First-principles data

With HSE06 ΔSCF on r²SCAN+rVV10 geometries, we obtain for a surface Ga atom (bonded to 3 O, and to Cl of the adsorbate; 1.1 Å below the adsorbate-free surface's top heavy atom) beside reacted SiHCl3 (split into Cl2HSi (on O and Zn) and Cl (on Ga)) on clean amorphous InGaZnO4 surface (coverage 0.86 per nm²) (remark: its lab check passed, but had no case like this; one small patch, and a learned potential made the glass; its calibration, in a metal, may not carry over; other products may be lower) a core-level Ga 2p3/2 binding energy (from the vacuum level of the adsorbate-free surface, calibrated to one measured line) of 1123.84 eV.
Calculations on a free pair of neutral argon and yttrium atoms (lowest electronic state found, classical scattering by the repulsive part of the potential, by centre-of-mass energy) with scalar-relativistic ωB97M-V (remark: not checked against measurements) yield a momentum-transfer cross section (at 100 eV) of 4.41 Å², a momentum-transfer cross section (at 300 eV) of 2.54 Å², a momentum-transfer cross section (at 1000 eV) of 1.23 Å² and a momentum-transfer cross section (at 3000 eV) of 0.585 Å².
Calculations on the reaction MoOF4 → MoOF3* + F* at a full inhibitor layer of acetylacetone (enol) (bound by Hacac → C5H7O2* + ½ H2; 3.4 per nm²), less one molecule per cell, on clean TiN (100) facet (1.78 nm² cell) with rev-vdW-DF2//r²SCAN+rVV10 (remark: not checked against measurements; its electronic state is in doubt) yield a transition-state energy (relative to the separated reactants) of -2.68 eV, a shift of the transition-state energy by the inhibitor (inhibited less uninhibited surface, each at its best site) of 0.56 eV and a reaction energy (from the separated reactants to the adsorbed products) of -4.57 eV.
With ωB97M-V/SMD//B3LYP-D4, we obtain for the first transition state in the aqueous cleavage of the Si-O bond of SiF3-OB(OH)2 (a cluster model of borosilicate glass) by HF with H3O⁺ (3 further explicit waters, etchant at 1 mol/L, its parts already together, associative path; at this point: Si-F forms and H transfer) a Si-O Wiberg bond order (bond to the leaving group) of 0.72, an intrinsic atomic orbital charge on the central Si of 2.11 e, an intrinsic atomic orbital charge on the leaving O of -0.86 e and a Si-F Wiberg bond order (forming bond) of 0.16.
Calculations on vacancy-assisted copper migration in hexagonal TiB2 (titanium diboride) (P6/mmm, no. 191) (on Ti's site, paired with a vacancy of Ti) with r2SCAN (remark: this method missed its lab check; may not be converged with the cell's size; an upper bound) yield an activation energy of diffusion at a fixed vacancy concentration of 4.85 eV.
With RPBE//rev-vdW-DF2, we obtain for CoH(PF2)(PF3)(ads) → Co(PF2)(PF3)(ads) + H(ads) on CoAl(110) with mixed Al/Co termination (remark: this method puts whole depositions too far uphill) a reaction energy (each species adsorbed separately) of 0.01 eV.
Calculations on O-doped rock-salt (Fm3̄m) Al0.75Sc0.25N with 12.5% O on the anion sublattice and 4.17% charge-compensating vacancies on the cation sublattice (stress-free, one quasi-random Al34Sc12N42O6 cell) with r²SCAN+rVV10 yield an effective coordination number of O of 4.5 and a mean bond length of O of 2.037 Å.
With r²SCAN+rVV10, we obtain for a coherently strained V film on fcc-Co(110) (2 monolayers) a work function of 3.95 eV, a shortest distance from the first layer to substrate Co of 2.54 Å, a Bader charge per atom of the first layer of 0.38 e, a magnitude of the top layer's Hirshfeld spin moment per atom of 1.47 μB and a top layer's d-band centre relative to the Fermi level of 0.66 eV.
Calculations on a Ga atom (neighbours O at 1.83, 1.92 and 1.96 Å; H at 2.19 Å; nearest metal Ga at 2.87 Å; 1.34 Å from the defect) with the most spin in its sphere at an O vacancy holding one H (charge 0; as H on metal; the missing O was bonded to 3 Ga; nearest metals Ga at 1.3 Å, Ga at 1.7 Å, Ga at 2.8 Å, Ga at 3.3 Å and Ga at 3.5 Å) in gallium zinc oxide (amorphous, 5 Ga per 1 Zn) with LAK on r²SCAN geometries (remark: a learned potential made the glass; this form is never the stable one in HSE06) yield a net s spin on the atom (in its PAW sphere) of 0.091 electrons, a net p spin on the atom (in its PAW sphere) of 0.073 electrons and a net d spin on the atom (in its PAW sphere) of 0.008 electrons.
With rev-vdW-DF2//r²SCAN+rVV10, we obtain for the etch step (*O)SiF3 + NH3(g) → *OH + SiF3(NH2)(g) (NH3 breaking the last Si-O back bond; once the site has reacted with 2 HF) on amorphous SiO2 with a surface OH density of 4.1 nm⁻² (at the Si that starts bonded to F at 1.56, F at 1.57, F at 1.57 and O at 1.60 Å, whose 1.60 Å bond breaks, 1.45 nm² cell) (remark: not checked against measurements; one patch of a glass that a learned potential made; one site of one small amorphous model; the surface is metastable, as it has a lower form) an adsorption energy before reaction (negative if bound) of -0.91 eV, a reaction energy (from the separated reactants to the separated products) of 0.45 eV, a reaction energy (from the separated reactants to the adsorbed products, before desorption) of -0.03 eV and a desorption energy of the gaseous product of 0.49 eV.
Calculations on w-AlN:Sc with Sc at 41.7% of cation sites, filling adjacent (0001) cation layers successively (stress-free, Al28Sc20N48 cell, uniform polarization reversal through the layered hexagonal structure) with r2SCAN (remark: the same calculation in r2SCAN+rVV10 missed its lab check; real films switch at far lower fields) yield an intrinsic coercive field from the path's steepest slope (forward) of 12.2 MV/cm and an intrinsic coercive field from the path's steepest slope (backward) of 12.2 MV/cm.
With PBE0-D3(BJ), we obtain for the gas-phase reaction MoCl6 + NH3 → MoCl5(NH2) + HCl (remark: not checked against measurements; the barrier from the reactants' complex may be much higher) an activation enthalpy at 298 K (one step, from separated reactants) of 47.6 kJ/mol and an activation entropy at 298 K and 1 bar (one step, from separated reactants) of -126 J/(mol K).